| Compound | Space group | System | Method | Binding energy (> 0 is attractive) for (Ta$_{\mathrm{Hf}}$–Y$_{\mathrm{Hf}}$)$^{+1}$ formed from Ta$_{\mathrm{Hf}}^{+1}$ + Y$_{\mathrm{Hf}}^{0}$ [eV] | Binding energy (> 0 is attractive) for (Ta$_{\mathrm{Hf}}$–Y$_{\mathrm{Hf}}$)$^{0}$ formed from Ta$_{\mathrm{Hf}}^{+1}$ + Y$_{\mathrm{Hf}}^{-1}$ [eV] | Binding energy (> 0 is attractive) for (Ta$_{\mathrm{Hf}}$–Y$_{\mathrm{Hf}}$)$^{-1}$ formed from Ta$_{\mathrm{Hf}}^{0}$ + Y$_{\mathrm{Hf}}^{-1}$ [eV] |
|---|---|---|---|---|---|---|
| HfO2 | Pca21 | Ta on Hf's site next to Y on Hf's site | DFT (r2SCAN) | 0.13 | 0.27 | 0.13 |